At the r2SCAN meta-GGA level, Sc$_{2}$ZrN$_{2}$ (Immm) shows a shear modulus of 108 GPa and a Young's modulus of 266 GPa. According to r2SCAN meta-GGA, SrN$_{2}$ (I4/mmm) has a formation energy of -0.65 eV/atom. At the optB86b-vdW level, RbTlO (C2/m) shows a net magnetic moment of 0.00 μB/atom. According to r2SCAN+rVV10, a neutral Se vacancy in Ag$_{2}$HgSiTe$_{3}$Se (Cm) has a change of the net moment by a vacancy of 0.00 μB. At the r2SCAN meta-GGA level, a (10-12)-oriented ZrTiAl surface (P6$_{3}$/mmc) shows a work function of 3.92 eV. According to RPBE, the (102) surface of ThScGe4 (Amm2) has an adsorption energy of whole N2 in RPBE of -0.26 eV. At the r2SCAN+rVV10 level, a (001)-oriented C$_{4}$P$_{2}$F$_{12}$ surface (P2$_{1}$/c) shows a surface energy of 0.09 J/m2. According to r2SCAN meta-GGA, In$_{3}$AsSe$_{6}$ (Pm) has a formation energy of -0.51 eV/atom. According to r2SCAN+U+rVV10, galaxite (MnAl$_{2}$O$_{4}$) has a net magnetic moment of 0.00 μB/atom. At the RPBE level, the (100) surface of rock-salt TaC (Fm-3m) (slab: large) shows an adsorption energy of F by RPBE of -1.35 eV. At the r2SCAN meta-GGA level, Hf$_{2}$NbSi$_{2}$ (P4/mbm) shows a formation energy of -0.86 eV/atom. According to r2SCAN+rVV10, AuSb$_{15}$Si$_{16}$Te$_{48}$ (P1) has a net magnetic moment of 0.00 μB/atom. At the r2SCAN, against HSE06's band edges level, Li in an interstitial position in La$_{2}$O$_{2}$(O$_{2}$) (C2/m) shows a defect's donor level, below the conduction-band bottom of 3.31 eV, a defect's acceptor level, above the valence-band top of 1.97 eV and a defect's deepest level, from the nearer band edge of 1.97 eV. At the a search for surface states (r2SCAN) level, SrCaGe (Pnma) shows a calculated gap at the face of 0.39 eV. According to HSE06 hybrid DFT, NdGaSb2 (I-42d) has a volume of 26.6 Å³/atom. At the the study of a defect (r2SCAN+rVV10, against HSE06's band edges) level, Zn substituting for As in GeAs$_{2}$Se$_{4}$ (R-3m) shows a defect's formation energy in mid-gap, under the growth that favours it of 0.11 eV and a defect's formation energy in mid-gap on its cheapest site, under the growth that favours it of 0.11 eV. According to TASK, Sr3Si2As4 (C2/c) has a calculated excess of the least direct gap over the band gap in TASK of 0.06 eV. At the r2SCAN meta-GGA level, In12Ga4Ir2O15 (Pnn2) shows a volume of 15.2 Å³/atom. Measurements on InAs (F-43m) find a surface energy of 0.43 J/m² (single crystal, (110) face, indentation). According to r2SCAN meta-GGA, the (331) surface of zinc-blende InAs (F-43m) has a surface energy of 0.77 J/m2. At the r2SCAN meta-GGA level, W8Cr (I4/mmm) shows a shear modulus of 156 GPa and a Young's modulus of 400 GPa. At the r2SCAN meta-GGA level, Ba3Ho4O9 (R32) shows a formation energy of -3.51 eV/atom. At the r2SCAN meta-GGA level, MoAg$_{8}$Ge$_{7}$Si$_{8}$P$_{24}$ (Cm) (remark: the magnetic order is undecided) shows a largest atomic moment of 0.39 μB, a magnetisation of 0.00 T, a size of the spin polarisation at Fermi level of 0.00 % and a lead of parallel spins over the best other order of -3 meV per magnetic atom. At the r2SCAN meta-GGA level, CuPbAs (P-6m2) shows a net magnetic moment of 0.00 μB/atom. At the r2SCAN+rVV10 level, Zr$_{2}$GeTe (R3m) shows a bulk modulus of 106 GPa. According to r2SCAN+rVV10, NaGe$_{2}$N$_{3}$ (Cmc2$_{1}$) has a density of 4.81 g/cm³, an energy above competing phases of -126 meV/atom and a cohesive energy of 4.34 eV/atom. At the r2SCAN meta-GGA level, a (131)-oriented MnNi$_{5}$ surface (Cmmm) shows a surface energy of 2.15 J/m2. At the the study of adsorption in HSE06 (starting from r2SCAN+rVV10's structures) level, the (0001) surface of InVCl3 (R-3) shows an adsorption energy of CO by HSE06 of 0.02 eV. According to an optimally tuned hybrid (PBE-based, with a spin-orbit correction), MgCd$_{2}$Se$_{2}$S (Cmc2$_{1}$) has a calculated excess of the least direct gap over the band gap, by the optimally tuned hybrid of 0.00 eV. According to r2SCAN+rVV10, Cu$_{24}$Sb$_{8}$Te$_{32}$Cl (Cm) (spin polarization neglected) has a density of 6.18 g/cm³, a cohesive energy of 3.17 eV/atom and a states at Fermi level of 0.282 per eV per atom. According to r2SCAN meta-GGA, CdZnSeS (R3m) has a volume of 23.9 Å³/atom. At the r2SCAN+rVV10 level, CaCu6Ge2 (P4/mmm) shows a net magnetic moment of 0.00 μB/atom. According to HSE06 hybrid DFT, Ga$_{27}$As$_{25}$N$_{2}$ (P1) has a formation energy of -0.40 eV/atom.